formula & symmetry & system & method & electronic density of states near the Fermi level (within about 0.4 eV) [states/eV per atom] \\
\hline
Hf4CN3 & Pm-3m & S substituting for N, 1 in 12 & AM05 & 0.280 \\